## FeNi5 (P4/mmm), +3% biaxial strain in the (001) plane, other dimensions held
PBEsol results
mean NN distance: 2.491 Å
shortest Ni–X distance (X in the first shell): 2.475 Å
longest center-to-vertex distance in the Ni coordination polyhedron: 2.531 Å

## SiGe2 (C2221)
HSE06 results
computed bandgap energy: 1.31 eV

## EuMn4B4 (P42/n)
PBE+U results
a-axis length: 7.155 Å
cell parameter along the c axis: 3.925 Å

## Mn2Fe3Al4 (No. 164), at 4 GPa
WC results
magnetic moment per atom: 0.68 μB per atom

## MgZnSe2 (P3m1), +3% uniaxial strain along [0001]
vdW-DF-C09 results
hole effective mass (harmonic mean over directions): 0.386 m0

## Sr2Cu2Cr2TeS5 (Pm)
WC results
magnetic moment per atom: 0.50 μB per atom

## SrFeRuO6 (No. 149)
HSE06 results
remark: doubtful
max. atomic spin moment ms: 2.772 μ_B

## Nb5Pb (No. 65)
r²SCAN results
volume: 18.8 Å3/atom